{"formula": "GaN", "case": "vacancy-S pair (V_N–S_N), charge +1, spin 1/2, about C1 symmetry, nucleus: Ga with 3 N at 1.93 to 1.95 Å, with the most spin", "xc": "r2SCAN on HSE06 geometries", "⁶⁹Ga quadrupolar coupling constant CQ [MHz]": 37.2, "spin density integrated over the atom's Voronoi cell [electrons]": 0.162}
{"formula": "monoclinic Ga2O3", "case": "Zn-Li pair (Zn_Ga–Li_Ga), charge 0, spin 1/2, on the Ga site with 4 O at a mean 1.84 Å and the Ga site with 4 O at a mean 1.84 Å, about C1 symmetry, nucleus: Ga with 6 O at 1.96 to 2.09 Å, 3.28 Å from the atom with the most spin", "xc": "DD-PBE0 on HSE06 geometries", "remark": "the sign means little, as η is near 1", "⁶⁹Ga quadrupolar coupling constant CQ [MHz]": -13.5}